Calculated properties

Calculations on a C atom (bonded to 2 C at 1.41 Å with an angle of 141°; 2.6 Å from the defect's centre; 2.8 Å into the 4H-SiC from the interface at the Si face (0001) of 4H-SiC) at a C vacancy with 3 N in place of 3 Si beside it (charge +3; 3.7 Å into the 4H-SiC from the interface at the Si face (0001) of 4H-SiC) in a stack of SiO2/4H-SiC (polar faces) with HSE (remark: one small model of the interface; includes a wider rearrangement of the stack; atoms move off their sites) yield a ground-state C partial charge from intrinsic atomic orbitals of 0.10 e.